Calculated properties

Calculations on the transformation of H<sub>2</sub>O<sub>2</sub> plus GeF(OH)(GeH<sub>3</sub>)<sub>2</sub> into H<sub>2</sub>O plus GeF(OH)(GeH<sub>3</sub>)(OGeH<sub>3</sub>) under aqueous conditions (un-ionized molecules at 1 M in pure water, without explicit solvation) with DLPNO-CCSD(T)/CBS//B3LYP-D4 plus ωB97M-V/SMD solvation (remark: checked against only a few measurements) yield a free energy of reaction ΔG<sub>r</sub> (T = 25 °C) of -383.1 kJ/mol.
With B3LYP-D4/C-PCM, we obtain for the third intermediate in the aqueous cleavage of the Si-O bond of SiF3-OSi(OH)3 (a cluster model of SiO2) by acid hydrolysis with H3O⁺ (2 further explicit waters, etchant at 1 mol/L, associative path; at this point: adduct) a r(Si–O_leaving) of 1.832 angstrom.
Calculations on diffusion of subsurface N toward the stepped Ir(211) surface (adsorbate density 5.5 N nm⁻² (4/cell), subsurface-to-surface path of the weakest-bound atom between its lowest-energy sites, initial depth up to 2.15 Å, remaining adsorbates on the surface) with r2SCAN+rVV10 + harmonic transition-state theory on rescaled rev-vdW-DF2 geometries and vibrations (remark: not checked against measurements) yield a log10 of the rate coefficient in 1/s at 200 °C of 9.1, a log10 of the rate coefficient in 1/s at 300 °C of 9.8 and a log10 of the rate coefficient in 1/s at 400 °C of 10.3.
With HSE06 on r2SCAN geometries, we obtain for an O atom (bonded to 2 Ga and 1 Zn; 2.40 Å from the defect) at an O vacancy holding one H (charge -1; as H on metal; the missing O was bonded to 3 Ga and 1 Zn; nearest metals Ga at 1.6 Å, Ga at 1.7 Å, Ga at 2.3 Å, Zn at 2.6 Å and Ga at 3.4 Å) in amorphous Ga-Zn-O with Ga:Zn = 5:1 (remark: such values missed their lab check; a learned potential made the glass; metals trap two of the electrons) an oxygen-17 quadrupolar coupling C_Q of 4.93 MHz.
With rev-vdW-DF2//r2SCAN+rVV10, we obtain for the reaction GeH3CH3(g) → GeH2CH3* + H* (dissociative adsorption; GeH2CH3 goes to the Ge rest atom and H to the Ge adatom) at an adatom and the nearest rest atom (bare Ge and bare Ge) on clean Ge(111) 2×2 surface with Ge adatoms (cell cross-section 1.66 nm² parallel to the surface) (remark: r2SCAN+rVV10 missed its lab check on barriers; a lower path may exist) a ΔE‡ (from the adsorbed state) of 0.84 eV, an apparent barrier referenced to separated reactants of 0.55 eV, a reverse activation barrier E<sub>a</sub>(rev) of 1.32 eV and an overall energy barrier (largest rise from any state to a later one) of 0.84 eV.
Calculations on the reactant complex of the gas-phase protolysis Ti(N(CH3)2)2Cl2 + N2H4 → Ti(N(CH3)2)(NH2NH)Cl2 + HN(CH3)2 (singlet) with ωB97M-V//ωB97X-D3(BJ) (remark: not checked against measurements) yield an enthalpy relative to the separated reactants at 298 K of -62.2 kJ/mol.
Calculations on an H atom (of a hydroxyl; nearest O at 1.002 and 1.60 Å; its O has Zn at 1.98 Å (which has 3 O), Zn at 2.02 Å (4 O), Zn at 2.34 Å (6 O)) at interstitial H (charge -1; as a hydroxyl; nearest metals Zn at 2.4 Å, Zn at 2.5 Å, Zn at 2.7 Å, Zn at 2.8 Å and Zn at 2.8 Å) in amorphous In-Zn-O with In:Zn = 1:5 with HSE06 on r2SCAN geometries (remark: such values missed their lab check, which had only other elements; a learned potential made the glass; it may ionize in a larger cell; metals trap two of the electrons, and in HSE06 such forms are almost never as stable as charge +1) yield a ²H C_Q of 0.189 MHz and an EFG tensor asymmetry of 0.07.
Calculations on a free-standing 1.1 nm thick (110) film of Co (Fm-3m) (9 atomic layers) with RPBE on rescaled PBEsol geometries (remark: this method missed its lab check on elements' work functions) yield a work function Φ of 4.24 eV.
With r2SCAN, we obtain for Ta at the coincidence-site interface formed by joining Cu(111) to Ti(0001) (one solute atom per 0.66 nm², with Ti strained -0.6% and -0.6% to fit a 4:3 surface-cell match at 30° rotation) (remark: not checked against measurements; an idealized interface, with no sites tried inside the Ti; the conductor would break within itself first) a surface segregation energy, substitutional solute in bulk Cu to the Cu fracture surface, negative if bound of -0.02 eV.
Calculations on an O atom (bonded to 1 In and 2 Zn; to 2 In and 2 Zn without the defect; 2.80 Å from the defect) at an O vacancy with one H 2.7 Å away (charge -1; as H on metal; the missing O was bonded to 1 In, 1 Ga and 1 Zn; the metals nearest to the vacant site are Zn at 1.8 Å, In at 1.8 Å, In at 2.8 Å, In at 2.9 Å and Ga at 3.1 Å) in amorphous mixed oxide of indium, gallium and zinc in the atomic proportions 4:2:3 with r2SCAN (remark: not checked against measurements; a learned potential made the glass; metals trap two of the electrons, and in HSE06 such forms are almost never as stable as charge +1; without the cell's charged background, about 0.2 eV higher per unit of positive charge; with the core hole its sign may differ) yield an initial-state ΔBE(O 1s) vs. the O mean in the defect-free film of -0.37 eV and an O 1s binding energy shift in the initial-state approximation, relative to the same atom without the defect of -0.09 eV.
With LDA on r2SCAN+rVV10 geometries, we obtain for a slab model of the monoclinic HfO<sub>2</sub> (001) surface (P21/c, free-standing, 6 cation layers) (2×1 cell, bare faces, 1 tantalum in place of hafnium and 1 nitrogen in place of oxygen per 53 Å² cell, dopants in the second cation layer) (remark: not checked against measurements) a dissolution energy of monoclinic TaON in the host, releasing monoclinic HfO<sub>2</sub> of 0.470 eV per Ta and a doping-induced change in the vacuum level difference (dopant-side surface minus opposite surface) of -0.21 eV.
Calculations on the zinc-hydrogen pair (Zn<sub>Al</sub>–H<sub>i</sub>) in sapphire (Al<sub>2</sub>O<sub>3</sub>) (minimum-energy configuration at every charge state) with DD-r2SCAN (remark: the supercell may bias an open shell's anisotropy; not checked against measurements) yield a minimum principal component of the elastic dipole tensor, charge state +1, Fermi level at the valence band maximum (positive for expansion) of 9.7 eV, an intermediate principal double-force moment of the defect (elastic dipole, positive = expansive), charge +1, Fermi level at the top of the valence band of 16.1 eV and a most positive principal value of the elastic dipole tensor for charge state +1, Fermi level pinned at the VBM (positive for an expansive defect) of 18.8 eV.